DFT results

Task: estimate the r2SCAN+rVV10 result for monoclinic Sr3ScZr2As6 (space group C2/m, #12).
Answer: Bader volume averaged over Sr sites 19.0 Å³, Bader volume averaged over Sc sites 11.5 Å³, Bader volume averaged over Zr sites 14.7 Å³ and Bader volume averaged over As sites 33.4 Å³

Task: estimate the DFT-r2SCAN result for ScMo3 (space group Immm).
Answer: Bader volume averaged over Sc sites 10.2 Å³ and Bader volume averaged over Mo sites 18.8 Å³

Task: estimate the DFT-r2SCAN result for tetragonal La2CrPd3As4 (space group P-4m2, #115).
Answer: Bader volume averaged over La sites 22.1 Å³, Bader volume averaged over Cr sites 14.1 Å³, Bader volume averaged over Pd sites 19.1 Å³ and Bader volume averaged over As sites 20.8 Å³

Q: What does r2SCAN+rVV10 give for rhombohedral Rb3Na3MgBr8 (space group R-3m, #166)?
A: The Bader volume averaged over Rb sites is 28.3 Å³, the Bader volume averaged over Na sites is 9.8 Å³, the Bader volume averaged over Mg sites is 6.2 Å³ and the Bader volume averaged over Br sites is 42.7 Å³.

Task: estimate the r2SCAN+rVV10 result for Y4N2Te3 (space group P21/c).
Answer: Bader volume averaged over Y sites 15.8 Å³, Bader volume averaged over N sites 18.4 Å³ and Bader volume averaged over Te sites 44.2 Å³

Task: estimate the DFT-r2SCAN result for orthorhombic Sr3PdAg2 (space group Pnma, #62).
Answer: Bader volume averaged over Sr sites 23.4 Å³, Bader volume averaged over Pd sites 31.7 Å³ and Bader volume averaged over Ag sites 41.9 Å³

Q: What does DFT-r2SCAN give for tetragonal VPd12Cu3 (space group P4/mmm, #123)?
A: The Bader volume averaged over V sites is 9.8 Å³, the Bader volume averaged over Pd sites is 15.3 Å³ and the Bader volume averaged over Cu sites is 11.2 Å³.

Task: estimate the DFT-r2SCAN result for trigonal SrVTeO6 (space group P312, #149).
Answer: Bader volume averaged over Sr sites 17.8 Å³, Bader volume averaged over V sites 6.9 Å³, Bader volume averaged over Te sites 8.7 Å³ and Bader volume averaged over O sites 15.0 Å³

Q: What does DFT-r2SCAN give for tetragonal Ca2Ag3GaGe4 (space group P-4m2, #115)?
A: The Bader volume averaged over Ca sites is 14.7 Å³, the Bader volume averaged over Ag sites is 22.1 Å³, the Bader volume averaged over Ga sites is 17.9 Å³ and the Bader volume averaged over Ge sites is 22.6 Å³.

Task: estimate the r2SCAN+U result for cubic Sr4Ta3VO12 (space group Im-3m, #229).
Answer: Bader volume averaged over Sr sites 16.4 Å³, Bader volume averaged over Ta sites 9.2 Å³, Bader volume averaged over V sites 8.7 Å³ and Bader volume averaged over O sites 13.1 Å³

Task: estimate the DFT-r2SCAN result for tetragonal PaCuPO (space group P4/nmm, #129).
Answer: Bader volume averaged over Pa sites 17.6 Å³, Bader volume averaged over Cu sites 11.7 Å³, Bader volume averaged over P sites 19.2 Å³ and Bader volume averaged over O sites 10.7 Å³

Q: What does DFT-r2SCAN give for tetragonal Ti2FeCo (space group P4/mmm, #123)?
A: The Bader volume averaged over Ti sites is 9.9 Å³, the Bader volume averaged over Fe sites is 16.6 Å³ and the Bader volume averaged over Co sites is 16.7 Å³.

Q: What does DFT-r2SCAN give for tetragonal Ta4Mo (space group I4/m, #87)?
A: The Bader volume averaged over Ta sites is 17.4 Å³ and the Bader volume averaged over Mo sites is 18.1 Å³.

Q: What does r2SCAN+U give for tetragonal LiFeF6 (space group P42nm, #102)?
A: The Bader volume averaged over Li sites is 3.0 Å³, the Bader volume averaged over Fe sites is 5.6 Å³ and the Bader volume averaged over F sites is 13.8 Å³.

Q: What does DFT-r2SCAN give for monoclinic Y4N2S3 (space group C2/c, #15)?
A: The Bader volume averaged over Y sites is 14.5 Å³, the Bader volume averaged over N sites is 17.1 Å³ and the Bader volume averaged over S sites is 29.0 Å³.

Task: estimate the DFT-r2SCAN result for tetragonal ordered LaRh2Ge0.5Si1.5 (space group P-4m2, #115).
Answer: Bader volume averaged over La sites 20.0 Å³, Bader volume averaged over Rh sites 19.9 Å³, Bader volume averaged over Ge sites 15.4 Å³ and Bader volume averaged over Si sites 14.3 Å³